According to r2SCAN meta-GGA, a single Y impurity in carbon-doped silicon oxide (SiCOH) with 25% CH2 bridging (charge +2, mean over cells' lowest sites) (remark: this method missed its lab check; the glass is a bond-switching model) has a nearest-neighbor distance of Y of 2.35 Å.

At the HSE06 hybrid DFT level, S on C's site next to interstitial H in C [Fd-3m] (charge 0, spin 1/2, about Cs symmetry) shows a summed spin population Σρ(C) of 0.67 electrons, a summed spin population Σρ(H) of 0.02 electrons and a summed spin population Σρ(S) of 0.32 electrons.

At the HSE06-D3(BJ)//r2SCAN+rVV10 level, a neutral B atom on Al's site in AlN(0001)-(2×2):H with N adatoms (1.00 nm² cell) (remark: r2SCAN+rVV10 missed its lab check; includes a rearrangement of the surface; the dopant has lost some of that site's bonds) shows a surface segregation energy from the fifth atomic layer to an adatom-bearing site (negative if favourable) of -0.19 eV and a relative energy of the impurity in the third vs. the fifth atomic layer (negative if the third is more stable) of -0.03 eV.

According to HSE06-D3//r2SCAN+rVV10, atomic N adsorbed on hydroxylated α-Al2O3(0001), with 5.1 terminal OH and 5.1 bridging OH per nm² (coverage 0.73 per nm², reacted: NH (with H from the surface, on Al and O)) (remark: not checked against measurements; other products may be lower) has a reaction energy for chemisorption from the gas, with reaction at the surface (negative = exothermic) of -1.69 eV.

At the ωB97M-V//r2SCAN+rVV10 level, the reaction SiH(NMe2)3 → SiH(NMe2)2* + NMe2* (dissociative adsorption) on monoclinic-phase HfO2(-111) with no adsorbates (1.31 nm² cell) (remark: not checked against measurements) shows a reactant adsorption energy (negative if bound) of -2.10 eV, a reaction energy with the separated reactants as the zero of energy, to the product of -2.31 eV and an energy change from the separated reactants to the product, at the best site located of -2.96 eV.

At the DD-RSH-CAM level, lead at the germanium position in Ge4SeS3 [#2] (an ordered alloy, on the 2i site with 3 S neighbours at a mean 2.44 Å) shows an only stable charge state q of 0.00 e.

At the r2SCAN on r2SCAN+rVV10 geometries level, a surface Si atom (bonded to 4 O, and to Mo of the adsorbate; 1.4 Å below the adsorbate-free surface's top heavy atom) beside intact adsorbed Mo(C6H6)2 on dried amorphous SiO2 substrate with exposed, strained silicon sites and 1.4 × 10¹⁴ free OH groups per cm² (coverage 0.69 per nm²) (remark: one small patch, and a learned potential made the glass; the surface is metastable, as it has a lower form) shows a ground-state Bader charge of Si of 2.76 e and a net Bader charge of the core-ionized silicon atom, core-hole charge included of 2.55 e.

At the RPBE on r2SCAN geometries level, Ir in solid solution in tantalum (Ta) [#136] (remark: the same calculation in r2SCAN missed its lab check) shows an activation energy for interstitial diffusion at equilibrium, referenced to the most stable site of 4.27 eV.

According to r2SCAN with semicore states, an O atom (bonded to 2 Ga at 1.82 to 1.85 Å) in amorphous multicomponent oxide with In, Ga and Zn cations in a mole ratio of 1:4:1 (defect-free, quenched sample 6) (remark: such values missed their lab check; a learned potential made the glass; the sign means little, as η is near 1) has a ¹⁷O quadrupolar coupling constant C_Q of -4.83 MHz.

At the HSE06 hybrid DFT level, a Si dangling bond backed by C_2O in the interface region of SiO2 on the 3C-SiC(001) substrate (0.7 Å into the 3C-SiC from interface 1) (remark: one site in one model) shows a total spin magnetic moment (q = +1) of 0.00 Bohr magnetons, a d(Si–O), shortest bond of the Si atom, q = +1 of 1.602 Å and a partial charge of the silicon atom from intrinsic atomic orbitals, charge state +1 of 1.41 e.

According to r2SCAN meta-GGA, an O atom (bonded to 2 In and 2 Zn; 3.97 Å from the defect) at an O vacancy holding one H (charge +1; as H on metal; the missing O was bonded to 3 In and 1 Zn; nearest metals Zn at 1.8 Å, In at 2.2 Å, In at 2.3 Å, In at 2.8 Å and In at 2.9 Å) in amorphous In-Zn oxide (In:Zn = 1:1) (remark: not checked against measurements; a learned potential made the glass; without the cell's charged background, about 0.2 eV higher per unit of positive charge; with the core hole its sign may differ) has a ΔEB(O 1s, initial state) with respect to the pristine-film O average of -0.17 eV and a defect-induced initial-state shift in the O 1s binding energy of the same atom of 0.11 eV.

At the harmonic transition-state theory on RPBE//rev-vdW-DF2 level, the reaction Ir(C2H4)2* → Ir(C2H4)* + C2H4* on Ir(100) shows a log10(k_rev/s⁻¹) at 300 °C, per site at unit coverages of 7.5.

According to r2SCAN+rVV10, the reaction GeH3* → GeH2* + H* (decomposition of an adsorbed fragment; the group's H moves to a surface Si atom that is three or more bonds from its site) at the two atoms of one dimer (Si-GeH3 and Ge-H) on otherwise clean silicon (001)-(2×1) surface (2.36 nm² cell) (remark: a bare dimer is flat rather than buckled in some state; a structure isn't fully relaxed) has a TS distance between the H and Si atoms that become bonded of 1.70 Å, a transition-state interatomic distance of the Ge–H bond broken in the reaction of 1.94 Å and a lower bound on ν‡ (imaginary mode, absolute value) of 826 cm^-1.

At the HSE06 hybrid DFT level, O on C's site next to S on C's site in 4H-SiC [P63mc] (4H polytype, charge +1, spin 1/2, on the hexagonal site of C and the hexagonal site of C, about C1 symmetry, nucleus: Si with 1 O at 1.77 Å and 3 C at 1.84 to 1.88 Å, 3.22 Å from the atom with the most spin) (remark: probably depends on the cell's size; sensitive to the k-mesh; rough, as it's sensitive to the k-mesh; the isotropic part lacks core polarization) shows an eigenvalue of A(²⁹Si) closest to zero of -52.7 MHz, a ²⁹Si A-tensor principal component of second-largest magnitude of -53.0 MHz and a ²⁹Si HF tensor principal value Aii (largest in magnitude) of -56.8 MHz.

According to HSE06 on r2SCAN geometries, an O atom (bonded to 2 In and 2 Zn; 3.56 Å from the defect) at interstitial H (charge +1; as a hydroxyl; nearest metals Ga at 2.4 Å, In at 2.6 Å, Zn at 2.9 Å, In at 3.1 Å and In at 3.2 Å) in amorphous In-Ga-Zn oxide (In:Ga:Zn = 5:1:6) (remark: such values missed their lab check; a learned potential made the glass) has a ¹⁷O quadrupolar coupling constant C_Q of -2.97 MHz.

According to CCSD(T)//ωB97X-D3(BJ), RuO4 + H2S → RuO3(OH)(SH) (addition, gas phase) (remark: not checked against measurements; a species has a lower, rearranged form; a ground state's spin is unsure) has a molar reaction enthalpy ΔrH at T = 298 K of 51.2 kJ/mol.